Computed values

## W (110), bare, H2 adsorbed on a full inhibitor layer of bis(dimethylamino)dimethylsilane (bound by SiMe2(NMe2)2 → SiC4H12N* + C2H6N*; 1.3 per nm²), 1.48 nm² supercell
r2SCAN+rVV10 results
adsorption-induced dipole moment per cell, positive if its positive end points away from the surface: 0.00 e Å
Δφ on adsorption: 0.00 eV
zero-point vibrational energy correction to E_ads: 0.03 eV
ΔS_ads (harmonic, 250 °C, 1 bar): -51 J/(mol K)

## methylated amorphous SiO₂ with 2.8 Si-CH₃/nm² and 1.4 OH/nm² (model of SiOCH), butylphosphonic acid adsorbed, 1.45 nm² supercell
r2SCAN+rVV10 results
remark: one patch of a glass that a learned potential made; the slab may have a lower form
adsorption-induced dipole moment per cell, positive if its positive end points away from the surface: 0.06 e Å
zero-point vibrational energy correction to E_ads: 0.07 eV
ΔS_ads (harmonic, 250 °C, 1 bar): -218 J/(mol K)

## amorphous HfO2 with 6.7 OH per nm², pinacolborane adsorbed, 1.19 nm² cell
r2SCAN+rVV10 results
remark: includes a surface proton's move; one patch of a glass that a learned potential made
adsorption-induced dipole moment per cell, positive if its positive end points away from the surface: 0.24 e Å
zero-point vibrational energy correction to E_ads: 0.05 eV

## a-Si₃N₄ slab terminated by NH₂ (4.3 nm⁻²) and NH (4.3 nm⁻²), H2 adsorbed on a full inhibitor layer of CF3COOH (bound by CF3COOH + NH2* → C2O2F3* + NH3; 3.4 per nm²), 1.16 nm² supercell
r2SCAN+rVV10 results
remark: one patch of a glass that a learned potential made; the slab has a lower form
adsorption-induced dipole moment per cell, positive if its positive end points away from the surface: 0.01 e Å
zero-point vibrational energy correction to E_ads: 0.05 eV
ΔS_ads (harmonic, 250 °C, 1 bar): -69 J/(mol K)

## clean C54-TiSi₂(001) surface, trimethoxy(propyl)silane adsorbed, 1.57 nm² supercell
r2SCAN+rVV10 results
remark: a lower, reacted state exists; includes a rearrangement of the surface; the slab has a lower form
adsorption-induced dipole moment per cell, positive if its positive end points away from the surface: 0.37 e Å
Δφ on adsorption: -0.43 eV
zero-point vibrational energy correction to E_ads: 0.01 eV
ΔS_ads (harmonic, 250 °C, 1 bar): -251 J/(mol K)

## Rh (111), bare, butanethiol adsorbed, 0.99 nm² supercell
r2SCAN+rVV10 results
remark: r2SCAN+rVV10's magnetism here may be an artefact
adsorption-induced dipole moment per cell, positive if its positive end points away from the surface: 0.65 e Å
Δφ on adsorption: -1.19 eV
zero-point vibrational energy correction to E_ads: 0.01 eV
ΔS_ads (harmonic, 250 °C, 1 bar): -189 J/(mol K)

## a-Al₂O₃ slab with 7.2 surface OH per nm², (dimethylamino)trimethylsilane adsorbed, 1.11 nm² supercell
r2SCAN+rVV10 results
remark: one patch of a glass that a learned potential made; the slab has a lower form
adsorption-induced dipole moment per cell, positive if its positive end points away from the surface: 0.49 e Å
zero-point vibrational energy correction to E_ads: 0.13 eV
ΔS_ads (harmonic, 250 °C, 1 bar): -229 J/(mol K)

## bare TiN(100), H2 adsorbed on a full inhibitor layer of acetylacetone (enol) (bound by Hacac → C5H7O2* + ½ H2; 3.4 per nm²), 1.78 nm² cell
r2SCAN+rVV10 results
adsorption-induced dipole moment per cell, positive if its positive end points away from the surface: 0.00 e Å
Δφ on adsorption: -0.01 eV
zero-point vibrational energy correction to E_ads: 0.14 eV
ΔS_ads (harmonic, 250 °C, 1 bar): -109 J/(mol K)

## Cu (111), bare, MoCl5 adsorbed, 0.88 nm² supercell
r2SCAN+rVV10 results
adsorption-induced dipole moment per cell, positive if its positive end points away from the surface: -0.48 e Å
Δφ on adsorption: 1.03 eV
zero-point vibrational energy correction to E_ads: 0.00 eV
ΔS_ads (harmonic, 250 °C, 1 bar): -183 J/(mol K)

## dimerized Si(100)-(2×1) surface saturated with one H atom per dimer atom, MoO2Cl2 adsorbed, 1.18 nm² supercell
r2SCAN+rVV10 results
remark: a lower, reacted state exists
adsorption-induced dipole moment per cell, positive if its positive end points away from the surface: -0.04 e Å
zero-point vibrational energy correction to E_ads: 0.01 eV

## Mo (110), bare, H2 adsorbed on a full inhibitor layer of hexanethiol (bound by HexSH → C6H13* + S* + ½ H2; 2.6 per nm²), 1.54 nm² supercell
r2SCAN+rVV10 results
adsorption-induced dipole moment per cell, positive if its positive end points away from the surface: 0.01 e Å
Δφ on adsorption: -0.01 eV
zero-point vibrational energy correction to E_ads: 0.04 eV
ΔS_ads (harmonic, 250 °C, 1 bar): -64 J/(mol K)

## native cobalt oxide, modelled as wurtzite CoO(0001) with 5.7 bridging OH/nm², butylphosphonic acid adsorbed, 1.40 nm² supercell
r2SCAN+rVV10 results
adsorption-induced dipole moment per cell, positive if its positive end points away from the surface: 0.09 e Å
zero-point vibrational energy correction to E_ads: 0.01 eV
ΔS_ads (harmonic, 250 °C, 1 bar): -246 J/(mol K)